DFT results

According to optB88-vdW, Cu2CrSe4 (I-42m) (+2% uniaxial strain along [001]) (remark: doubtful: the gap is so narrow that the bands may be crossed or inverted) has a calculated E_g of 0.09 eV.
At the r2SCAN level, La₂Cu₂Au₃ (C2/m, no. 12) shows a volume of 20.9 A^3/atom.
According to r2SCAN, Ti₅In₂ (C2/m, no. 12) has a volume of 18.2 A^3/atom.
At the r2SCAN+D3(BJ)-ATM level, Ta₆WPd (I4/mmm, no. 139) shows a volume of 17.2 A^3/atom.
At the HSE06 level, MgAg₂GeSe₄ (Aem2, no. 39) shows a calculated E_g of 0.00 eV.
According to MEAM (force field), Ir (under +4.5% shear between [110] and [001]) has a total energy per atom referenced to zero strain of 24.15 meV per atom and a shearing stress of 12.15 GPa.
At the r2SCAN level, NiZnAs (F4̄3m, no. 216) shows an incompressibility of 115 GPa.
At the PBEsol level, Pt₂Co₅Ni₃ (P3m1, no. 156) (at a pressure of 5 GPa) shows an a-axis length of 2.560 Å, a c of 20.09 Å, a ρ_calc of 12.54 g/cm^3, an average nearest-neighbor distance of 2.434 Å, a d_min(Pt–first shell) of 2.560 Å and a longest Pt bond length in the first coordination shell of 2.641 Å.
At the r2SCAN level, RhNi₇ (Fm3̄m, no. 225) shows a formation enthalpy of 0.01 eV per atom.
According to PBEsol, Nb₂Se₃ (P2₁/m, no. 11) (under +3% shear between [001] and [010]) has a density of states N(E) averaged over approximately E_F ± 0.2 eV of 0.441 states/eV per atom, a total energy per atom referenced to zero strain of 3.033 meV per atom and a shearing stress of 1.653 GPa.
At the r2SCAN+D3(BJ) level, KrF₃ (P2₁/c, no. 14) (at a pressure of 1 GPa) shows a minimum optical phonon frequency ω_min at the Γ point (imaginary modes negative) of 39.24 1/cm.
At the PET-MAD-S 1.6 (machine-learned potential) level, RbCsAg₂Te₂ (P3̄m1, no. 164) (remark: without LO-TO splitting) shows a maximum zone-center phonon frequency (no LO-TO splitting) of 131 1/cm.